HSE06 on r²SCAN+rVV10 geometries predicts that a free-standing (001) film of 6 cation layers cut from polar orthorhombic (Pca21) ZrO2 (polar axis c, with 1 HF taken up on each face per 27 Å² cell, faces named by its polarization as cut) (remark: not checked against measurements) has a total energy of the corresponding bulk phase relative to the bulk m-phase (P21/c) of 62.7 meV per cation.
r²SCAN on r²SCAN+rVV10 geometries gives a free-standing (001) film of 4 cation layers cut from tetragonal (P42/nmc) Hf0.5Zr0.5O2 (indexed on a 3.6 × 3.6 × 5.2 Å cell, Hf and Zr in alternate planes, with 2 × (O replaced by 2 F) on each face per 26 Å² cell) (remark: not checked against measurements) a total energy of the corresponding bulk phase relative to the bulk m-phase (P21/c) of 113.7 meV per cation.
one-shot HSE06 on r²SCAN+rVV10 orbitals and geometries predicts that a free-standing rhombohedral (R3) HfO2(111) slab with 2 cation layers (indexed on a 5.1 × 5.1 × 5.1 Å cell, bare, faces named by its polarization as cut) (remark: not checked against measurements) has a total energy of the corresponding bulk phase relative to the bulk m-phase (P21/c) of 211.0 meV per cation.